formula & symmetry & functional & result \\
\hline
CuGaSnS4 & I-4 & hybrid DFT (HSE06) & computed E$_{gap}$ 2.1 eV \\
erniggliite (As$_2$S$_6$SnTl$_2$) & - & HSE06 with spin-orbit coupling where it matters, averaged at 300 K & average hole effective mass (HSE06) 0.94 m_0 \\